Simulation summary

Q: What does HSE06 give for a (110)-oriented Ag3CuAl2 surface [P4mm, No. 99] (6.4 Å slab)?
A: The electron work function is 4.27 eV.

Q: What does SOGGA give for a neutral aluminum-on-arsenic antisite defect (site 2 of 3) in Ga5AlAs3Sb3 [Pm, No. 6] (supercell size: 24 atoms)?
A: The calculated E_LUMO − E_HOMO is 0.000 eV.

Q: What does PBEsol give for SnSO5 [C2/c]?
A: The shear modulus (VRH average) is 30.79 GPa, the VRH Young's modulus is 79.13 GPa, the Poisson's ratio (Hill) is 0.285, the polycrystalline P-wave velocity is 4.978 km s⁻¹, the isotropic aggregate VS is 2.730 km s⁻¹ and the Debye temperature derived from elastic moduli is 382.9 K.

Task: estimate the LDA result for a (100)-oriented In2AlPAs2 surface [I-4m2, No. 119] (6.2 Å slab).
Answer: calculated direct band gap 0.791 eV

Task: estimate the r2SCAN-L result for a neutral N vacancy (site 2 of 4) in TaNb2N3 [Imm2] (24-atom cell).
Answer: D(E) averaged from about 0.4 eV below to about 0.4 eV above EF 0.276 states/eV per atom

Task: estimate the r2SCAN+SOC result for Mg2Ga5 [I4/mmm, No. 139].
Answer: D(E) averaged from about 0.4 eV below to about 0.4 eV above EF 0.229 states/eV per atom

Q: What does r²SCAN give for La substituting for Sr in Sr2RhPt3Si4 [P-4m2] (1 in 8)?
A: The D(E) averaged from about 0.4 eV below to about 0.4 eV above EF is 0.455 states/eV per atom.

Task: estimate the PBEsol result for a neutral platinum vacancy in BaPtN [P4_2/mmc, No. 131] (24-atom supercell, elemental reference states).
Answer: formation enthalpy 2.61 eV